Calculated properties

Calculations on a cobalt-on-tungsten substitution in WN (Pm-3m) (chemical-potential range limited by precipitation of the pure elements or by vacancies forming spontaneously, without other compounds as competing phases) with optB86b-vdW on r2SCAN geometries (remark: not checked against measurements) yield a dissolution energy of Co from bulk Co (W-rich) of 2.14 eV and a dissolution energy of Co from bulk Co (N-rich) of 1.05 eV.
With r2SCAN, we obtain for an added Ni atom in a-SiCN:H (H content 39 at.%) (net charge +1, Fermi energy at midgap, cell average over ground-state sites) (remark: not checked against measurements; the glass is a bond-switching model; the glass settled further in some cells) a formation energy with μ_Ni = E(bulk Ni) of 2.35 eV and a solution energy relative to a free nickel atom of -2.24 eV.
Calculations on a nickel interstitial in TaN (P-6m2) with PBEsol on r2SCAN geometries (remark: not checked against measurements) yield a heat of solution of Ni from bulk nickel of 6.30 eV.
Calculations on Ni on N's site in TiAlN2 (I41/amd) (an ordered alloy) with PBEsol on r2SCAN geometries (remark: not checked against measurements) yield a solution energy of Ni relative to bulk Ni and N2 of 6.81 eV.
Calculations on a bromine interstitial in W (Im-3m) (ground-state configuration, Br in 5-fold W coordination, matrix W forced out of lattice positions, gaseous Br2 as bromine reservoir) with RPBE on rescaled r2SCAN geometries (remark: not checked against measurements; the small cell strains the interstitial, raising its energy) yield a solution energy E_sol excluding zero-point energy of 11.14 eV and a solution energy E_sol with r²SCAN ZPE of 11.18 eV.
Calculations on a lithium-on-molybdenum substitution in MoSi2 (I4/mmm) (chemical-potential range limited by precipitation of the pure elements or by vacancies forming spontaneously, without other compounds as competing phases) with PBEsol on r2SCAN geometries (remark: not checked against measurements; may not be converged with the cell's size) yield a dissolution energy of Li from bulk Li (Mo-rich) of 2.72 eV and a dissolution energy of Li from bulk Li (Si-rich) of 0.91 eV.
With RPBE on rescaled r2SCAN geometries, we obtain for a chlorine interstitial in AlMo3 (Pm-3n) (most favorable position, Cl surrounded by 3 Mo and 2 Al atoms, with respect to Cl in gaseous Cl2) (remark: not checked against measurements) a solution energy E_sol excluding zero-point energy of 6.43 eV and a solution energy E_sol with r²SCAN ZPE of 6.48 eV.
Calculations on La on W's site in WSi2 (I4/mmm) (rich limits set by the pure elements or spontaneous vacancies, ignoring other compounds) with r2SCAN (remark: not checked against measurements; may not be converged with the cell's size) yield a dissolution energy of La from bulk La (W-rich) of 6.61 eV and a dissolution energy of La from bulk La (Si-rich) of 5.68 eV.
Calculations on an interstitial Mo in p-OSG (SiCOH), CH3/Si = 2/3 (net charge +2, Fermi energy at midgap, cell average over ground-state sites) with DD-PBE0 on r2SCAN geometries (remark: not checked against measurements; the glass is a bond-switching model) yield a solution energy relative to a free molybdenum atom of -1.19 eV.
With RPBE on rescaled r2SCAN geometries, we obtain for an oxygen interstitial in Mo3Si (Pm-3n) (lowest-energy site, O referenced to gas-phase O2) (remark: not checked against measurements) a solution energy E_sol excluding zero-point energy of 0.96 eV and a solution energy E_sol with r²SCAN ZPE of 1.03 eV.
Calculations on Hf on Al's site in Al3Sc (Pm-3m) (rich limits set by the pure elements or spontaneous vacancies, ignoring other compounds) with r2SCAN (remark: not checked against measurements) yield a dissolution energy of Hf from bulk Hf (Al-rich) of 1.24 eV and a dissolution energy of Hf from bulk Hf (Sc-rich) of 0.58 eV.
Calculations on one H2O molecule in SiOₓ glass (x = 1.5, simulated as Si44O66) (guest in the most stable position of one cell, its centre 2.77 Å from the nearest atom of the empty glass, nearest guest–host pair H–O at 1.92 Å) with r2SCAN+rVV10 (remark: not checked against measurements; the glass is a bond-switching model) yield a ΔE_sol (free gas → dissolved state, negative if exothermic) of -0.64 eV and a zero-point energy (ZPE) contribution to the energy of solution of 0.08 eV.
With r2SCAN on r2SCAN+rVV10 geometries, we obtain for one H2 molecule in amorphous Al2O3 (at one cell's lowest site, centred 2.46 Å from the nearest atom of the undisturbed glass, closest contact H to O 2.15 Å) (remark: not checked against measurements; a learned potential made the glass) a ΔE_sol (free gas → dissolved state, negative if exothermic) of 0.06 eV.
With PBE0-D3(BJ) on r2SCAN+rVV10 geometries, we obtain for one NH3 molecule in amorphous SiO2 with one OH group to six Si (modelled as Si36O75H6) (at one cell's lowest site, centred 2.4 Å from the nearest atom of the undisturbed glass, closest contact N to H 1.62 Å) (remark: not checked against measurements; the glass is a bond-switching model) a ΔE_sol (free gas → dissolved state, negative if exothermic) of -0.83 eV.
Calculations on a single interstitial Ru atom in a-Y2Si2O7 (net charge -1, Fermi energy at midgap, cell average over ground-state sites) with DD-PBE0 on r2SCAN geometries (remark: not checked against measurements; a learned potential made the glass) yield a solution energy relative to a free ruthenium atom of -0.16 eV.
With r2SCAN+rVV10 on r2SCAN geometries, we obtain for interstitial K in a-Si:H with 10 at.% H (net charge +1, Fermi energy at midgap, cell average over ground-state sites) (remark: not checked against measurements; a learned potential made the glass; the glass settled further in some cells) a formation energy with μ_K = E(bulk K) of -1.60 eV and a solution energy relative to a free potassium atom of -2.51 eV.
Calculations on Co on Hf's site in Hf (P63/mmc) with RPBE on r2SCAN geometries (remark: not checked against measurements) yield a heat of solution of Co from bulk cobalt of 0.80 eV.
Calculations on one H2O molecule in amorphous carbon hydrogenated to 36 at.% H (model composition C96H54) (energetically preferred site in one glass model, centered 2.38 Å from the nearest atom of the unperturbed network, closest approach H–H at 2.19 Å) with rev-vdW-DF2 on r2SCAN+rVV10 geometries (remark: not checked against measurements; the glass is a bond-switching model; for the intact gas, which may also react with the glass) yield a ΔE_sol (free gas → dissolved state, negative if exothermic) of -0.46 eV.
With rev-vdW-DF2 on r2SCAN+rVV10 geometries, we obtain for one Ar atom in AlN in the amorphous state (guest in the most stable position of one cell, its centre 0.78 Å from the nearest atom of the empty glass, nearest guest–host pair Ar–Al at 2.52 Å) (remark: not checked against measurements; a learned potential made the glass; bonds of the glass change) a ΔE_sol (free gas → dissolved state, negative if exothermic) of 3.41 eV.
With r2SCAN on r2SCAN+rVV10 geometries, we obtain for one CH4 molecule in a-SiN:H with 20 at.% H (Si44N62H26 model) (energetically preferred site in one glass model, centered 2.72 Å from the nearest atom of the unperturbed network, closest approach H–H at 2.21 Å) (remark: not checked against measurements; the glass is a bond-switching model) a ΔE_sol (free gas → dissolved state, negative if exothermic) of -0.17 eV.
With r2SCAN on r2SCAN+rVV10 geometries, we obtain for one HCl molecule in amorphous SiCN:H with a hydrogen content of 21 at.% (simulation cell Si46N32C26H28) (guest in the most stable position of one cell, its centre 1.6 Å from the nearest atom of the empty glass, nearest guest–host pair H–N at 1.92 Å) (remark: not checked against measurements; the glass is a bond-switching model; bonds of the glass change; for the intact gas, which may also react with the glass; counted from a lower form of the glass) a ΔE_sol (free gas → dissolved state, negative if exothermic) of -0.34 eV.
Calculations on a magnesium-on-silicon substitution in CoSi2 (Fm-3m) with r2SCAN (remark: not checked against measurements) yield an E_sol(Mg), μ_Mg = E_bulk(Mg), μ_Si = E_bulk(Si) of 1.61 eV.
Calculations on Ru on C's site in W2C (P-31m) (the lowest of the inequivalent sites, rich limits set by the pure elements or spontaneous vacancies, ignoring other compounds) with PBEsol on r2SCAN geometries (remark: not checked against measurements) yield a dissolution energy of Ru from bulk Ru (W-rich) of 4.58 eV and a dissolution energy of Ru from bulk Ru (C-rich) of 4.79 eV.
With PBE0-D3(BJ) on r2SCAN+rVV10 geometries, we obtain for one H2O molecule in SiO2 in the amorphous state (guest in the most stable position of one cell, its centre 2.75 Å from the nearest atom of the empty glass, nearest guest–host pair H–O at 1.89 Å) (remark: not checked against measurements; a learned potential made the glass) a ΔE_sol (free gas → dissolved state, negative if exothermic) of -0.37 eV.
With r2SCAN+rVV10 on r2SCAN geometries, we obtain for a single interstitial Mo atom in a-In2O3 (net charge +6, Fermi energy at midgap, cell average over ground-state sites) (remark: not checked against measurements; a learned potential made the glass) a formation energy with μ_Mo = E(bulk Mo) of -7.04 eV and a solution energy relative to a free molybdenum atom of -13.02 eV.
With r2SCAN, we obtain for the C–vacancy complex in Pd (Fm-3m) (C coordinated by 5 Pd, vacancy formation energy included, C referenced to diamond) (remark: not checked against measurements; run without spin, though r2SCAN would give the crystal moments; a site further from the vacancy may bind it more) a solution energy E_sol excluding zero-point energy of 1.54 eV.
With DD-PBE0 on r2SCAN geometries, we obtain for an interstitial Pb in p-OSG (SiCOH), CH3/Si = 2/3 (net charge +1, Fermi energy at midgap, cell average over ground-state sites) (remark: not checked against measurements; the glass is a bond-switching model) a solution energy relative to a free lead atom of -1.36 eV.
Calculations on a cobalt-on-silicon substitution in TiSi2 (Fddd) with optB86b-vdW on r2SCAN geometries (remark: not checked against measurements) yield an E_sol(Co), μ_Co = E_bulk(Co), μ_Si = E_bulk(Si) of 1.41 eV.
With RPBE on r2SCAN geometries, we obtain for a single interstitial Cu atom in a-Ni50Ta50 (initially placed in the largest voids and relaxed, averaged over sites) (remark: not checked against measurements; a learned potential made the glass) a formation energy with μ_Cu = E(bulk Cu) of 0.66 eV.
Calculations on a single interstitial Cd atom in a-SiO2 (net charge +1, Fermi energy at midgap, cell average over ground-state sites) with PBEsol on r2SCAN geometries (remark: not checked against measurements; a learned potential made the glass) yield a formation energy with μ_Cd = E(bulk Cd) of 1.98 eV and a solution energy relative to a free cadmium atom of 0.78 eV.
With r2SCAN, we obtain for P trapped at a vacancy of Ti in TiAl (P4/mmm) (P next to 7 Ti and 5 Al, one Al atom moved from its own site to a site of Ti, including the vacancy's formation, P taken from PH3 with release of H2, removed Ti referred to the pure element) (remark: not checked against measurements; run without spin, though r2SCAN would give the crystal moments) a solution energy E_sol excluding zero-point energy of -0.35 eV and a dissolution energy including zero-point vibrational energy of -0.55 eV.
With r2SCAN+rVV10 on r2SCAN geometries, we obtain for a single interstitial Sn atom in a-AlN (net charge +2, Fermi energy at midgap, cell average over ground-state sites) (remark: not checked against measurements; a learned potential made the glass; the glass settled further in some cells) a formation energy with μ_Sn = E(bulk Sn) of 2.76 eV and a solution energy relative to a free tin atom of -0.63 eV.